First-principles data

Q: What does SCAN+rVV10 give for Pt3W in P63/mmc?
A: The density of electronic states g(E) within roughly 0.2 eV on either side of the Fermi level is 0.514 states/eV per atom.

Q: What does HSE06 give for a slab model of the (111) surface of IrRh3 (thickness ≈ 11 Å)?
A: The E_vac − EF is 5.16 eV.

Q: What does TM give for a 2D sheet of GeS2Se2Sn in Cm (number of layers: 4) (remark: doubtful)?
A: The electron affinity χ is 5.27 eV.

Task: estimate the v2-sregTM result for the point defect As_N (5-fold site) in BMg2N3Zn in P63/mmc (16.7% As doping).
Answer: calculated energy gap between occupied and unoccupied states 0.000 eV